Calculated properties

orthorhombic V$_{12}$AlSn$_3$ (Pmmm) by r2SCAN meta-GGA → net magnetic moment 0.00 μB per atom
triclinic Ca$_2$PbCuF$_8$ (P$\bar{1}$) by r2SCAN meta-GGA → net magnetic moment 0.08 μB per atom
CrMn6Co5 (Cmmm) by r2SCAN meta-GGA → net magnetic moment 1.77 μB per atom
CuMg14MnO16 (P4/mmm) by r²SCAN+U → net magnetic moment 0.17 μB per atom
tetragonal Ba$_8$Sc (I4/mmm) by r2SCAN meta-GGA → net magnetic moment 0.00 μB per atom
orthorhombic Mg$_{14}$NbSn (Amm2) by r2SCAN meta-GGA → net magnetic moment 0.00 μB per atom
BaSr5Ga4 (C2/m) by r2SCAN meta-GGA → net magnetic moment 0.07 μB per atom
tetragonal MgMnSe$_2$ (P$\bar{4}$m2) by r²SCAN+rVV10 → net magnetic moment 0.00 μB per atom
triclinic CuSeO$_4$·5H$_2$O (P$\bar{1}$) by r²SCAN+U+rVV10 → net magnetic moment 0.05 μB per atom
monoclinic Gd$_2$SeCl$_4$ (C2/c) by r2SCAN meta-GGA → net magnetic moment 0.00 μB per atom
CsCe2NiS5 (Immm) by r2SCAN meta-GGA → net magnetic moment 0.00 μB per atom
monoclinic Sr$_2$NpPuO$_6$ (P2$_1$/c) by r2SCAN meta-GGA → net magnetic moment 0.70 μB per atom